Simulation summary

low-density non-crystalline InGaZnO4 (mass density 4.75 g/cm³), O atom (bonded to 2 In and 1 Ga at 1.84 to 2.13 Å), pristine, quenched model 3 by r²SCAN with semicore states (remark: such values missed their lab check; a learned potential made the glass) => electric quadrupole coupling constant C_Q of the O-17 nucleus 5.12 MHz